SevenNet-0 (machine-learned potential) gives NbTaNa2O6 in R-3 a formation energy from the elements of -2.56 eV per atom.
PET-OMat-S (machine-learned potential) predicts that Sn3Se2Te in I4/mmm has an average volume per atom of 29.6 A^3/atom.
mBJ predicts that PbCu2O2 in C2/c ([001]–[010] shear strain: +1.12%) (remark: doubtful) has a harmonic average of the effective mass of holes over crystal directions of 2.270 m₀.
DFT (PBEsol) predicts that CuYLaS4 in I4mm (at 5 gigapascals) has a lattice constant a of 4.169 Å, a c of 15.13 Å, a density of 5.298 g/cm3, a mean nearest-neighbour (NN) spacing of 2.454 Å, a smallest first-neighbour distance of copper of 2.221 Å and a longest Cu bond length in the first coordination shell of 2.248 Å.
EAM (force field) gives NiCu3 in Cmme (remark: doubtful: it relaxed to a cell whose proportions differ from the given one's by over 8%) an average volume per atom of 12.2 A^3/atom.
PBEsol+D3 predicts that Zn4MgS4Se in R3m has an electron effective mass of 0.17 m₀.
DFT-LDA gives τ-AlMn in P4/mmm (at the lattice parameters of MnGa) a DOS within ~0.2 eV of EF of 0.582 states/eV per atom, an average electron speed at the Fermi level of 4.631 10⁵ m/s, a spin polarization around the Fermi energy of -27.51 % and a largest local magnetic moment (spin contribution) of 2.121 μB. In experiments on unstrained AlMn (τ, P4/mmm), the ordered moment is 1.94 μB (for Mn).
revPBE gives AlPO4 in I-4 a harmonic average of the effective mass of holes over crystal directions of 3.981 m₀.
DFT-LDA predicts that Heusler MnCo2Si in Fm-3m (at the lattice parameters of Co2MnGa) has a magnetization M of 1.25 Bohr magnetons per atom. In the lab, unstrained MnCo2Si (L2_1 Heusler, Fm-3m) shows a saturation moment per atom of 1.23 μB.
DFT (PBE) gives B2 TiRu in Pm-3m a stiffness matrix element C44 of 87.24 GPa.
PBE+D3(BJ) gives WCu2S2Se2 in Fmm2 (-0.8% strain applied along the [010] axis) an E_strained − E_unstrained of 0.304 meV atom⁻¹ and a σ (uniaxial, tension positive) of -0.510 GPa.
DFT (PBE) predicts that Hf3Ti6Os4Co in P63/mmc has a largest local magnetic moment (spin contribution) of 0.000 μB.
revPBE+D3 gives α-quartz GeO2 a formation energy from the elements of -1.41 eV per atom. Measurements on GeO2 (P3221) find a formation enthalpy of -131.7 kcal/mol (quartz type).
MACE-MPA-0 (machine-learned potential) gives Mg2SiO4 in P-3m1 (+1% uniaxial strain along [0001]) an E_strained − E_unstrained of 0.988 meV atom⁻¹ and a σ (uniaxial, tension positive) of 2.930 GPa.
PET-OMat-S (machine-learned potential) predicts that NiCu3Al4 in Pmmm (+3.6% uniaxial strain along [100]) has an average volume per atom of 12.9 A^3/atom.
DFT (PBE) gives NaFe6Ag4 in Fddd an average volume per atom of 17.3 A^3/atom.